Computed values

r2SCAN gives SnIrNiLaP in P4/nmm a σ_abs/V for a small spherical nanoparticle in water at λ = 400–700 nm of 14 μm²/μm³ and a σ_abs/V for a small spherical nanoparticle in water at λ = 700–1350 nm of 5.4 μm²/μm³. r2SCAN predicts that Ba3Zn5 in P63/mmc has a σ_abs/V for a small spherical nanoparticle in water at λ = 400–700 nm of 24 μm²/μm³ and a σ_abs/V for a small spherical nanoparticle in water at λ = 700–1350 nm of 5.0 μm²/μm³. r2SCAN gives MnW2TaB4 in Pmm2 a σ_abs/V for a small spherical nanoparticle in water at λ = 400–700 nm of 14 μm²/μm³ and a σ_abs/V for a small spherical nanoparticle in water at λ = 700–1350 nm of 4.6 μm²/μm³. r2SCAN predicts that GaCo2Ca in R-3m has a σ_abs/V for a small spherical nanoparticle in water at λ = 400–700 nm of 22 μm²/μm³ and a σ_abs/V for a small spherical nanoparticle in water at λ = 700–1350 nm of 6.3 μm²/μm³. r2SCAN gives Ba3Co4Si16 in I4/mmm a σ_abs/V for a small spherical nanoparticle in water at λ = 400–700 nm of 13 μm²/μm³ and a σ_abs/V for a small spherical nanoparticle in water at λ = 700–1350 nm of 5.6 μm²/μm³. r2SCAN predicts that In4ZnPd2 in R-3m has a σ_abs/V for a small spherical nanoparticle in water at λ = 400–700 nm of 16 μm²/μm³ and a σ_abs/V for a small spherical nanoparticle in water at λ = 700–1350 nm of 2.4 μm²/μm³. r2SCAN predicts that Zn2Pd3Ta in P4/mmm has a σ_abs/V for a small spherical nanoparticle in water at λ = 400–700 nm of 18 μm²/μm³ and a σ_abs/V for a small spherical nanoparticle in water at λ = 700–1350 nm of 4.9 μm²/μm³. r2SCAN+rVV10 predicts that BiY3Se2 in P-3m1 has a σ_abs/V for a small spherical nanoparticle in water at λ = 400–700 nm of 21 μm²/μm³ and a σ_abs/V for a small spherical nanoparticle in water at λ = 700–1350 nm of 14 μm²/μm³. r2SCAN predicts that IrNi4La in Cmmm has a σ_abs/V for a small spherical nanoparticle in water at λ = 400–700 nm of 14 μm²/μm³ and a σ_abs/V for a small spherical nanoparticle in water at λ = 700–1350 nm of 3.8 μm²/μm³. r2SCAN predicts that Ca3Zn9Ge2 in Immm has a σ_abs/V for a small spherical nanoparticle in water at λ = 400–700 nm of 15 μm²/μm³ and a σ_abs/V for a small spherical nanoparticle in water at λ = 700–1350 nm of 3.9 μm²/μm³. r2SCAN gives Ni3Y2P in Fmmm a σ_abs/V for a small spherical nanoparticle in water at λ = 400–700 nm of 20 μm²/μm³ and a σ_abs/V for a small spherical nanoparticle in water at λ = 700–1350 nm of 4.1 μm²/μm³. r2SCAN predicts that Ga2Zn17 in R-3m has a σ_abs/V for a small spherical nanoparticle in water at λ = 400–700 nm of 4.8 μm²/μm³ and a σ_abs/V for a small spherical nanoparticle in water at λ = 700–1350 nm of 1.5 μm²/μm³.